Computed values

Q: What does PBE give for In2MnSnTe4 [I-42m, tetragonal]?
A: The total magnetic moment per atom is 0.0 Bohr magnetons per atom.